First-principles data

compound	space group	system	method	cleaving energy [J/m²]
Ti2ZrMoSe8	C2/m	sheet, 1 layer	r2SCAN+rVV10	0.35
SnGeSe3	P-31m	sheet, 1 layer	rev-vdW-DF2	0.31
Sb2SeTe2	P2/m	sheet, 2 layers	rVV10	0.42
SbNbSe4	C2/m	2D sheet, 1 layer thick	r2SCAN+D3(BJ)	0.32
MoSSe	Pmmn	sheet, 1 layer	HSE06+D3	0.35
beta-InSe	-	2D sheet, 2L	r2SCAN+rVV10	0.24
ordered MoSe1.5Te0.5	C2/m	2D sheet, 2L	optB88-vdW	0.40
Te2As2Se	R-3m	sheet, 1 layer	rVV10	0.45
VSe2	P-6m2	2D sheet, 2L	r2SCAN+D3(BJ)	0.46
BiSb3S2Te4	Pm	2D sheet, 2L	r2SCAN+D3(BJ)	0.31
ZnMoF6	C2/m	2D sheet, 2L	r2SCAN+rVV10	0.32
BaBi2O4	C2/m	2D sheet, 2L	PET-OMat-S+D3(BJ) (machine-learned potential)	0.43